Calculated properties

N12 gives PdPt3Cu4 (space group Im-3m) (remark: doubtful: it includes the strain energy of another functional's geometry) an E_f of -0.1 eV per atom.

HSE06 predicts that a neutral H vacancy in SrPtH4 (space group Immm) (36-atom cell) (remark: doubtful) has a total spin moment m_s of the cell of 1 μ_B.

r²SCAN predicts that Ta(Mo) (site 2 of 2) in C1 Mo1 Ti1 (space group R3m) (1/8 substitution) has an electronic DOS in a window of about ±0.4 eV centered on the Fermi energy of 0.720 states/eV per atom.

CAM-B3LYP gives Se(S) (site 1 of 2) in Al2 Cu2 S3 Te1 (space group C2) (1/12 substitution) a theoretical widest band gap in the vicinity of the Fermi level of 5.339 eV and a theoretical energy separation between the highest filled and lowest empty states of 5.339 eV.